Computed values

Mg4RhPtIn2 (space group P-6m2)
functional: r2SCAN
bulk modulus B_0: 86 GPa

marcasite-type OsP2 (space group Pnnm)
functional: r2SCAN shifted to the HSE06 gap
RI (long-wavelength limit): 3.80
high-frequency dielectric constant ε_∞: 14.4
optical constant n at 589 nm: 4.28
long-wavelength Δn: 0.372
birefringence at 589 nm: 0.459
direct optical absorption onset E_onset at 1 μm⁻¹: 1.81 eV